In-Ga-Zn oxide (amorphous, 1:2:1 metal atomic ratio), In atom (bonded to 5 O; 3.55 Å from the defect) at an O vacancy holding one H (charge -1; as H on metal; the missing O was bonded to 1 In, 2 Ga and 1 Zn; nearest metals Ga at 1.8 Å, In at 2.0 Å, In at 2.2 Å, Zn at 2.5 Å and In at 3.2 Å) by HSE06 on r²SCAN geometries (remark: such values missed their lab check, which had only other elements; a learned potential made the glass; the structure isn't a minimum in HSE06; metals trap two of the electrons, and in HSE06 such forms are almost never as stable as charge +1) → ¹¹⁵In NQCC (C_Q) 330 MHz
In-Ga-Zn oxide (amorphous, 4:1:1 metal atomic ratio), In atom (bonded to 5 O and 1 H; to 6 O without the defect; 2.14 Å from the defect) at an O vacancy holding one H (charge +1; as H on metal; the missing O was bonded to 3 In and 1 Ga; nearest metals In at 2.2 Å, In at 2.2 Å, In at 2.3 Å, Ga at 2.4 Å and In at 3.1 Å) by DFT-r2SCAN (remark: such values missed their lab check, which had only other elements; a learned potential made the glass) → ¹¹⁵In NQCC (C_Q) -135 MHz, EFG asymmetry parameter η 0.68
In-Ga-Zn oxide (amorphous, 5:1:6 metal atomic ratio), In atom (bonded to 5 O; to 6 O without the defect; 3.68 Å from the defect) at an O vacancy (charge +2; the missing O was bonded to 1 In, 1 Ga and 1 Zn; nearest metals Zn at 2.4 Å, Ga at 2.7 Å, In at 2.8 Å, Zn at 3.2 Å and Zn at 3.3 Å) by LAK on r²SCAN geometries (remark: such values missed their lab check, which had only other elements; a learned potential made the glass) → ¹¹⁵In NQCC (C_Q) 138 MHz
In-Ga-Zn oxide (amorphous, 4:2:3 metal atomic ratio), In atom (bonded to 6 O; 3.69 Å from the defect) at an O vacancy (charge +2; the missing O was bonded to 1 In, 1 Ga and 1 Zn; nearest metals Zn at 2.0 Å, Ga at 2.5 Å, In at 2.5 Å, Zn at 3.2 Å and Ga at 3.6 Å) by HSE06 on r²SCAN geometries (remark: such values missed their lab check, which had only other elements; a learned potential made the glass) → ¹¹⁵In NQCC (C_Q) 235 MHz
In-Ga-Zn oxide (amorphous, 3:1:2 metal atomic ratio), In atom (bonded to 5 O; to 6 O without the defect; 2.52 Å from the defect) at an O vacancy (charge 0; the missing O was bonded to 1 In, 1 Ga and 2 Zn; nearest metals Ga at 1.8 Å, Zn at 1.9 Å, Zn at 2.4 Å, In at 2.5 Å and In at 3.4 Å) by HSE06 on r²SCAN geometries (remark: such values missed their lab check, which had only other elements; a learned potential made the glass) → ¹¹⁵In NQCC (C_Q) 354 MHz
amorphous-phase InGaZnO4, In atom (bonded to 5 O at 2.08 to 2.31 Å), defect-free, quenched sample 7 by LAK on r²SCAN geometries (remark: such values missed their lab check, which had only other elements; a learned potential made the glass) → ¹¹⁵In NQCC (C_Q) 168 MHz
amorphous-phase In2O3, In atom (bonded to 6 O; 3.16 Å from the defect) at interstitial H (charge -1; as H on metal; nearest metals In at 1.8 Å, In at 2.0 Å, In at 2.8 Å, In at 3.2 Å and In at 3.3 Å) by HSE06 on r²SCAN geometries (remark: such values missed their lab check, which had only other elements; a learned potential made the glass; usually not the lowest form at this charge) → ¹¹⁵In NQCC (C_Q) -293 MHz
amorphous InZnO_x (In/Zn = 1/5), In atom (bonded to 5 O; 3.55 Å from the defect) at interstitial H (charge -1; as H on metal; nearest metals Zn at 1.6 Å, Zn at 1.7 Å, Zn at 2.7 Å, Zn at 2.7 Å and Zn at 2.8 Å) by DFT-r2SCAN (remark: such values missed their lab check, which had only other elements; a learned potential made the glass; usually not the lowest form at this charge) → ¹¹⁵In NQCC (C_Q) 198 MHz, EFG asymmetry parameter η 0.74
amorphous InZnO_x (In/Zn = 1/1), In atom (bonded to 5 O at 2.07 to 2.32 Å), defect-free, quenched sample 3 by r²SCAN with semicore states (remark: such values missed their lab check, which had only other elements; a learned potential made the glass) → ¹¹⁵In NQCC (C_Q) 193 MHz
amorphous InGaO_x (In/Ga = 1/1), In atom (with a share of the trapped electrons; neighbours O at 2.12, 2.34, 2.34, 2.40 and 2.43 Å; nearest metal In at 2.93 Å; 4.24 Å from the defect) at interstitial H (charge -1; as a hydroxyl; nearest metals Ga at 2.5 Å, In at 2.6 Å, Ga at 2.8 Å, In at 3.2 Å and In at 3.3 Å) by LAK on r²SCAN geometries (remark: such values missed their lab check, which had only other elements; a learned potential made the glass; metals trap two of the electrons, and in HSE06 such forms are almost never as stable as charge +1) → ¹¹⁵In NQCC (C_Q) -276 MHz, EFG asymmetry parameter η 0.45
In-Ga-Zn oxide (amorphous, 2:1:3 metal atomic ratio), In atom (neighbours O at 2.09, 2.10, 2.12, 2.19, 2.30 and 2.30 Å; nearest metal Zn at 3.03 Å; 2.33 Å from the defect) at interstitial H (charge +1; as a hydroxyl; nearest metals In at 2.3 Å, Zn at 2.5 Å, In at 2.6 Å, Zn at 3.0 Å and In at 3.1 Å) by DFT-r2SCAN (remark: such values missed their lab check, which had only other elements; a learned potential made the glass) → ¹¹⁵In NQCC (C_Q) -171 MHz, EFG asymmetry parameter η 0.57
amorphous InGaO_x (In/Ga = 3/1), In atom (bonded to 5 O at 2.14 to 2.18 Å), defect-free, quenched sample 1 by LAK on r²SCAN geometries (remark: such values missed their lab check, which had only other elements; a learned potential made the glass) → ¹¹⁵In NQCC (C_Q) 224 MHz
amorphous In-Ga oxide (In:Ga = 1:2), In atom (bonded to 6 O at 2.05 to 2.41 Å), defect-free, quenched sample 1 by LAK on r²SCAN geometries (remark: such values missed their lab check, which had only other elements; a learned potential made the glass) → ¹¹⁵In NQCC (C_Q) -325 MHz
In-Ga-Zn oxide (amorphous, 1:4:1 metal atomic ratio), In atom (bonded to 5 O; 3.41 Å from the defect) at an O vacancy (charge +2; the missing O was bonded to 2 In and 1 Ga; nearest metals Ga at 2.2 Å, In at 2.5 Å, In at 2.6 Å, Ga at 3.1 Å and In at 3.4 Å) by HSE06 on r²SCAN geometries (remark: such values missed their lab check, which had only other elements; a learned potential made the glass; the sign means little, as η is near 1) → ¹¹⁵In NQCC (C_Q) -174 MHz
In-Ga-Zn oxide (amorphous, 2:1:1 metal atomic ratio), In atom (neighbours O at 2.05, 2.10, 2.10, 2.14 and 2.26 Å; nearest metal In at 3.07 Å; 2.22 Å from the defect) at an O vacancy (charge +2; the missing O was bonded to 3 In and 1 Zn; nearest metals In at 2.2 Å, In at 2.2 Å, In at 2.4 Å, Zn at 2.9 Å and In at 3.6 Å) by LAK on r²SCAN geometries (remark: such values missed their lab check, which had only other elements; a learned potential made the glass; includes a lasting rearrangement of the glass) → ¹¹⁵In NQCC (C_Q) 460 MHz, EFG asymmetry parameter η 0.38
In-Ga-Zn oxide (amorphous, 3:1:1 metal atomic ratio), In atom (bonded to 5 O; 3.71 Å from the defect) at an O vacancy holding one H (charge -1; as H on metal; the missing O was bonded to 2 In and 1 Zn; nearest metals Ga at 1.1 Å, Zn at 1.8 Å, Zn at 2.0 Å, In at 3.3 Å and Zn at 3.4 Å) by HSE06 on r²SCAN geometries (remark: such values missed their lab check, which had only other elements; a learned potential made the glass; it may ionize in a larger cell; metals trap two of the electrons, and in HSE06 such forms are almost never as stable as charge +1) → ¹¹⁵In NQCC (C_Q) -360 MHz